DFT results

PBE+D3(BJ) predicts that palladium thiophosphate (space group P-3m1) (-1% (0001) biaxial strain) has a harmonic average of the effective mass of holes over crystal directions of 1.173 mₑ, an E_strained − E_unstrained of 0.500 meV/atom and a mean in-plane stress (negative in compression) of -0.304 GPa.
LDA gives aluminium nitride (space group P6₃/mmc) a harmonic average of the effective mass of holes over crystal directions of 1.863 mₑ.
PBEsol predicts that KBiHf₂O₆ (potassium bismuth hafnium oxide) (space group Amm2) (+1.5% (100) biaxial strain) has a harmonic average of the effective mass of holes over crystal directions of 1.742 mₑ and a mean in-plane stress (negative in compression) of 3.948 GPa.
PBE+D3(BJ) predicts that beryllium sulphate (space group F-43m) (remark: doubtful) has a harmonic average of the effective mass of holes over crystal directions of 1.813 mₑ.
PBE+D3(BJ) predicts that ordered GaSe₀.₅S₀.₅ (space group P-6m2) has a harmonic average of the effective mass of holes over crystal directions of 0.298 mₑ.
PBEsol predicts that SrTiGeO₅ (space group P2₁/c) (remark: doubtful) has a harmonic average of the effective mass of holes over crystal directions of 2.665 mₑ.
PBE+D3(BJ) gives zinc-blende aluminium antimonide ((111) in-plane biaxial strain of +2.4%, no out-of-plane cell relaxation) a harmonic average of the effective mass of holes over crystal directions of 0.160 mₑ, an E_strained − E_unstrained of 13.70 meV/atom and a mean in-plane stress (negative in compression) of 2.910 GPa. Measurements on unstrained AlSb (zincblende, F-43m) find a hole mass of 0.4 m_e (300 K).
PBE gives Pb2HfTiO6 (space group Pmm2) (remark: doubtful) a harmonic average of the effective mass of holes over crystal directions of 0.557 mₑ.
rev-vdW-DF2 predicts that Mo2SeTe3 (space group P3m1) has a harmonic average of the effective mass of holes over crystal directions of 1.755 mₑ.
RPBE gives Al₃PAs₂ (space group Cmc2₁) (uniaxial strain ∥ [010]: +1.5%) a harmonic average of the effective mass of holes over crystal directions of 0.359 mₑ.
LDA gives Zn₃S₂Te (space group P3m1) (remark: doubtful: the gap is so narrow that the bands may be inverted) a harmonic average of the effective mass of holes over crystal directions of 0.221 mₑ.
PBE predicts that MgAl₂ZrO₆ (magnesium aluminum zirconium oxide) (space group P4/mmm) (remark: doubtful) has a harmonic average of the effective mass of holes over crystal directions of 1.718 mₑ.